Calculated properties

formula; case; functional; remark; isotropic ⁶⁷Zn hyperfine coupling [MHz]; principal ⁶⁷Zn hyperfine value (smallest in size) [MHz]; principal ⁶⁷Zn hyperfine value (middle in size) [MHz]; principal ⁶⁷Zn hyperfine value (largest in size) [MHz]
amorphous gallium zinc oxide with an atomic Ga:Zn ratio of 1:5; "Zn atom (neighbours O at 1.91, 1.92 and 1.95 Å; nearest metal Zn at 2.89 Å; 1.85 Å from the defect) at an O vacancy (charge +1; the missing O was bonded to 1 Ga and 2 Zn; nearest metals Ga at 1.7 Å, Zn at 1.9 Å, Zn at 2.0 Å, Ga at 3.1 Å and Zn at 3.2 Å)"; LAK on r²SCAN geometries; "not checked against measurements; a learned potential made the glass; the isotropic part lacks core polarization; this form is never the stable one in HSE06"; 22.4; 15.6; 17.4; 34.3